Computed values

Within r²SCAN+rVV10, IrTe8I5 [P-1, triclinic] is found to have a number of 5p electrons per iodine atom in filled states of 5.3 and a normalized first moment of the occupied I 5p projected density of states about the VBM of -1.77 eV.